## 1T-vanadium diselenide, ε = +2% along [0001], all other strain components zero
AM05+SOC results
calculated band gap E_g: 0.00 eV

## Rh₆LiSi₄ (space group #187)
DFT-HSE06 results
calculated band gap E_g: 0.00 eV

## Ag2SnH6 (space group P-3m1)
DFT-PBEsol results
calculated band gap E_g: 0.00 eV

## KSrI3 (space group Cmcm), at 8 GPa
SCAN results
calculated band gap E_g: 3.74 eV